Calculations on an O atom (bonded to 3 Ga; 3.17 Å from the defect) at an O vacancy with two H 3.9 and 4.1 Å away (charge 0; as two H on metals; the missing O was bonded to 3 Ga; the metals nearest to the vacant site are Ga at 2.1 Å, Ga at 2.1 Å, Ga at 2.8 Å, Ga at 2.9 Å and Ga at 2.9 Å) in In-Ga-O in the amorphous phase (In:Ga at. ratio 1:5) with LAK on r2SCAN geometries (remark: such values missed their lab check; a learned potential made the glass; includes a lasting rearrangement of the glass) yield a quadrupole coupling C_Q of ¹⁷O of 5.93 MHz. Calculations on an O atom (bonded to 3 Ga and 1 Zn; 2.40 Å from the defect) at an O vacancy (charge +2; the missing O was bonded to 2 Ga and 1 Zn; nearest metals Ga at 2.0 Å, Ga at 2.1 Å, Zn at 2.5 Å, Ga at 3.6 Å and Zn at 3.7 Å) in Ga-Zn-O in the amorphous phase (Ga:Zn at. ratio 5:1) with LAK on r2SCAN geometries (remark: such values missed their lab check; a learned potential made the glass) yield a quadrupole coupling C_Q of ¹⁷O of -1.57 MHz. Calculations on an O atom (neighbours Ga at 1.80 Å (which has 4 O), In at 2.15 Å (6 O), In at 2.16 Å (6 O); 3.25 Å from the defect) at an O vacancy holding two H (charge 0; as two H on metals; the missing O was bonded to 2 In and 2 Ga; nearest metals Ga at 2.0 Å, Ga at 2.0 Å, In at 2.6 Å, In at 2.6 Å and Ga at 3.5 Å) in In-Ga-O in the amorphous phase (In:Ga at. ratio 2:1) with HSE06 on r2SCAN geometries (remark: such values missed their lab check; a learned potential made the glass) yield a quadrupole coupling C_Q of ¹⁷O of 5.56 MHz and a field-gradient asymmetry η of 0.37.